Formula & Case & Functional & Remark & Result \\
\hline
Mo((CH3)3CN)2(N(CH3)2)2 adsorbed on Mo(321) precovered with 16.2 B per nm² & 1.67 nm² cell & RPBE//rev-vdW-DF2 & the same calculation in rev-vdW-DF2 missed its lab check on clean surfaces; an adsorbed state may be short-lived & energy of adsorption (negative = exothermic) -0.66 eV \\
SiHMe3 adsorbed on Si0.5Ge0.5(100), with OH on each dimer's Si and H on its Ge, on alternate sides of the row & molecular adsorption, coverage 0.82 nm⁻² & ωB97M-V//r2SCAN+rVV10 & not checked against measurements; one random arrangement of the alloy; at best metastable, as a reacted form is lower in r2SCAN+rVV10 & adsorption energy, defined as E(adsorbate/surface) − E(surface) − E(free adsorbate) -0.45 eV \\
adsorbed AlH$_{3}$(N(CH$_{3}$)$_{3}$) on Al$_{3}$Sc(111) with mixed Al/Sc termination and a precoverage of 3.4 N(CH$_{3}$)$_{2}$ per nm² & slab cell with a surface area of 1.16 nm² & RPBE//rev-vdW-DF2 & the same calculation in rev-vdW-DF2 missed its lab check on clean surfaces; the layer rearranges into a higher form than its reference, and a lower one may exist; an adsorbed state may be short-lived & energy of adsorption (negative = exothermic) 1.05 eV \\
cyclo[C(CHCH3)CHCHCHCH] adsorbed on Ni-terminated δ-Ni2Si(100) (axes b < a < c) precovered with 15.3 Si per nm² & 1.05 nm² cell & rev-vdW-DF2 & this method missed its lab check on clean surfaces & energy of adsorption (negative = exothermic) -1.95 eV; weakening of adsorption relative to the clean surface (positive if weaker) 0.75 eV \\
CO adsorbed on bare NiO(100) & coverage 0.73 per nm², intact & HSE06-D3//r2SCAN+rVV10 & not checked against measurements; no Hubbard U & adsorption energy, defined as E(adsorbate/surface) − E(surface) − E(free adsorbate) -0.52 eV \\
HBr adsorption complex on graphite(0001) & molecular adsorption, coverage 0.77 nm⁻² & r2SCAN+rVV10 & not checked against measurements & adsorption energy, defined as E(adsorbate/surface) − E(surface) − E(free adsorbate) -0.19 eV \\
SiCl$_{2}$ adsorbed on silicon-terminated Mo$_{3}$Si(110) after deposition of 14.8 at./nm² of silicon & slab cell with a surface area of 1.35 nm² & RPBE//rev-vdW-DF2 & the same calculation in rev-vdW-DF2 missed its lab check on clean surfaces; an adsorbed state may be short-lived; the layer has a lower arrangement that the search missed & energy of adsorption (negative = exothermic) -1.06 eV; weakening of adsorption relative to the clean surface (positive if weaker) 0.59 eV \\
atomic N adsorbed on hydroxylated MgO(111), with 13.1 bridging OH per nm² & 1.09 adsorbates per nm² & HSE06-D3//r2SCAN+rVV10 & not checked against measurements; at best metastable, as a reacted form is lower in r2SCAN+rVV10 & adsorption energy, defined as E(adsorbate/surface) − E(surface) − E(free adsorbate) -0.09 eV; E$_{ad}$ referenced to 0.5 N$_{2}$ 4.82 eV \\
(CH$_{3}$)$_{3}$CNH$_{2}$* on Ru(0001) with C5H5 preadsorbed at 1.9 nm⁻² & slab cell with a surface area of 1.59 nm² & RPBE//rev-vdW-DF2 & the same calculation in rev-vdW-DF2 missed its lab check on clean surfaces & energy of adsorption (negative = exothermic) 0.19 eV \\
Co(Me-amd)2 adsorbed on Co/Si-terminated CoSi(100) precovered with 3.8 I per nm² & 1.56 nm² cell, Me-amd: N,N'-dimethylacetamidinate & RPBE//rev-vdW-DF2 & the same calculation in rev-vdW-DF2 missed its lab check on clean surfaces; the search may have missed a lower arrangement of the layer & energy of adsorption (negative = exothermic) -1.29 eV; weakening of adsorption relative to the clean surface (positive if weaker) 1.14 eV \\
OH/SrO-terminated tetragonal SrTiO$_{3}$(001) (clean) & molecular adsorption, coverage 0.83 nm⁻² & RPBE-D3//r2SCAN+rVV10 & not checked against measurements; the real surface's reconstruction is left out & adsorption energy, defined as E(adsorbate/surface) − E(surface) − E(free adsorbate) -1.86 eV \\
atomic Cl adsorbed on Si-terminated IrSi(011) (axes b < a < c) precovered with 7.6 Cl per nm² & 1.57 nm² cell & rev-vdW-DF2 & this method missed its lab check on clean surfaces; the layer rearranges into a higher form than its reference, and a lower one may exist & energy of adsorption (negative = exothermic) -2.52 eV; weakening of adsorption relative to the clean surface (positive if weaker) 1.13 eV \\
Al(C2H5)3 adsorbed on Al/Rh-terminated RhAl(110) precovered with 3.0 CH2CHCH2 per nm² & 1.01 nm² cell & rev-vdW-DF2 & this method missed its lab check on clean surfaces; it may split as it lands & energy of adsorption (negative = exothermic) -1.03 eV; weakening of adsorption relative to the clean surface (positive if weaker) 0.71 eV \\
HBr adsorbed on Si-terminated tetragonal MoSi2(112) precovered with 6.5 Br per nm² & 1.24 nm² cell & optB88-vdW//rev-vdW-DF2 & the same calculation in rev-vdW-DF2 missed its lab check on clean surfaces; the surface itself rearranges; the layer has a lower arrangement that the search missed & energy of adsorption (negative = exothermic) -0.28 eV; weakening of adsorption relative to the clean surface (positive if weaker) 0.06 eV \\
NbBr$_{5}$ adsorbed on Si-terminated NbSi$_{2}$(10$\bar{1}$2) precovered with 7.8 Cl per nm² & slab cell with a surface area of 1.53 nm² & rev-vdW-DF2 & this method missed its lab check on clean surfaces; the surface itself rearranges; an adsorbed state may be short-lived; the layer has a lower arrangement that the search missed & energy of adsorption (negative = exothermic) -0.49 eV \\
Ni(CH2CHCH2)2 adsorbed on Ni/Si-terminated NiSi(111) precovered with 2.6 N(CH3)2 per nm² & 1.16 nm² cell & optB88-vdW//rev-vdW-DF2 & the same calculation in rev-vdW-DF2 missed its lab check on clean surfaces; the layer rearranges into a higher form than its reference, and a lower one may exist & energy of adsorption (negative = exothermic) -1.68 eV \\